Simulation summary

1. gaseous MoCl3(NCMe)2, name: bis(acetonitrile)trichloromolybdenum: ωB97M-V//ωB97X-D3(BJ) (remark: a ground state's spin is unsure) change in the anion's energy on relaxing from the neutral's geometry (the anion is in loosely held pieces) -1.05 eV